ZnO (P63mc) with Ce on 2.78% of the Zn sites (1.2×10²¹ cm⁻³), periodic array of neutral dopants, at the undoped r2SCAN lattice, site symmetry m, no spin-orbit coupling | HSE06 on r2SCAN geometries (remark: not checked against measurements; another form is close in energy, and other methods may prefer it) | E$_F$ − E$_C$: 1.148 eV